LaSeS [P21/c]; DFT (r2SCAN); calculated minimum vertical gap between the valence and conduction bands: 1.21 eV
orthorhombic BaGe₃NaNdO₉ [No. 19]; DFT (r2SCAN); EFG V_zz (Na): -0.96 ×10²¹ V/m²; η_Q(Na): 0.77; size of the Na NMR quadrupolar coupling C_Q: 2.40 MHz; highest ν_NQR(Na): 1.31 MHz; EFG V_zz (Ba): -11.5 ×10²¹ V/m²; η_Q(Ba): 0.64
ScTiRu2 [P4/mmm]; DFT (r2SCAN); shortest Sc–Ru distance: 2.71 Å; shortest Ti–Ru distance: 2.71 Å
hexagonal Ga₂Gd [No. 191]; DFT (r2SCAN); maximum spin moment within an atomic sphere: 7.17 μB